We ran PET-OMat-S+D3(BJ) (machine-learned potential) on Y2ScInN4 (C2/m) and found that its G_Hill is 106.1 GPa, its VRH Young's modulus is 263.0 GPa, its Poisson's ratio ν_H in the Hill approximation is 0.239, its polycrystalline longitudinal sound velocity is 7.066 km s⁻¹, its v_t (polycrystal) is 4.136 km s⁻¹ and its elastic Debye temperature θ_D is 578.1 K.
We ran DFT-PBEsol on rhombohedral Ga2In5N7 (R3m) and found that its G_Hill is 58.92 GPa, its VRH Young's modulus is 155.6 GPa, its C11 is 236.3 GPa, its C12 is 100.4 GPa, its C13 is 86.80 GPa and its C33 is 283.5 GPa.
We ran PET-OMAD-S (machine-learned potential) on Tl2Se (P-3m1) and found that its G_Hill is 9.28 GPa, its VRH Young's modulus is 24.15 GPa, its C11 is 38.23 GPa, its C12 is 12.12 GPa, its C13 is 17.36 GPa and its C33 is 20.17 GPa.
When tetragonal Ir2Si (I4/mmm) (in the unit cell of Pt2Si) is calculated with MACE-MPA-0 (machine-learned potential) (remark: doubtful), the G_Hill is 91.52 GPa, the VRH Young's modulus is 238.6 GPa, the C11 is 405.1 GPa, the C12 is 101.1 GPa, the C44 is 64.35 GPa and the Poisson's ratio ν_H in the Hill approximation is 0.303.
We ran SevenNet-l3i5 (machine-learned potential) on cubic SnInTi6 (Pm-3) and found that its G_Hill is 25.84 GPa, its VRH Young's modulus is 72.23 GPa, its C11 is 183.9 GPa, its C12 is 84.93 GPa, its C44 is 16.20 GPa and its Poisson's ratio ν_H in the Hill approximation is 0.398.
When La2HfRh4Si3 (P-4m2) is calculated with PET-MAD-S 1.6 (machine-learned potential), the G_Hill is 44.84 GPa, the VRH Young's modulus is 120.3 GPa, the C11 is 185.3 GPa, the C12 is 96.59 GPa, the C13 is 103.4 GPa and the C33 is 165.6 GPa.
When orthorhombic AlScAgLiSe4 (Aem2) is calculated with PET-MAD-S 1.6 (machine-learned potential), the G_Hill is 9.98 GPa, the VRH Young's modulus is 27.62 GPa, the maximum phonon frequency at Γ (simulation cell) is 391.6 cm-1, the relative energy E_rel (reference: I-4 ordering) is 55.26 meV/atom, the Poisson's ratio ν_H in the Hill approximation is 0.384 and the polycrystalline longitudinal sound velocity is 3.603 km s⁻¹.
We ran PET-OMat-S (machine-learned potential) on cubic FeMnSi2 (Fm-3m) and found that its G_Hill is 93.22 GPa, its VRH Young's modulus is 245.4 GPa, its C11 is 332.5 GPa, its C12 is 167.2 GPa, its C44 is 101.0 GPa and its Poisson's ratio ν_H in the Hill approximation is 0.316.
When tetragonal CuNi4CoW2 (P4/mmm) is calculated with SevenNet-0 (machine-learned potential), the G_Hill is 76.24 GPa, the VRH Young's modulus is 208.7 GPa, the C11 is 341.4 GPa, the C12 is 249.7 GPa, the C13 is 218.4 GPa and the C33 is 327.9 GPa.
When TiPt2Al (P4/mmm) is calculated with EAM (force field) (remark: doubtful: it relaxed to a cell whose proportions differ from the given one's by over 8%), the G_Hill is 46.51 GPa, the VRH Young's modulus is 128.5 GPa, the C11 is 256.7 GPa, the C12 is 128.8 GPa, the C13 is 159.5 GPa and the C33 is 214.4 GPa.
When monoclinic FeCaBaN2 (C2/m) is calculated with PET-OMat-S (machine-learned potential), the G_Hill is 24.64 GPa, the VRH Young's modulus is 63.57 GPa, the Poisson's ratio ν_H in the Hill approximation is 0.290, the polycrystalline longitudinal sound velocity is 4.354 km s⁻¹, the v_t (polycrystal) is 2.368 km s⁻¹ and the elastic Debye temperature θ_D is 291.0 K.
We ran PET-OMat-S (machine-learned potential) on CdMg5S6 (P3m1) and found that its G_Hill is 19.14 GPa, its VRH Young's modulus is 51.43 GPa, its C11 is 85.90 GPa, its C12 is 41.88 GPa, its C13 is 36.32 GPa and its C33 is 91.47 GPa.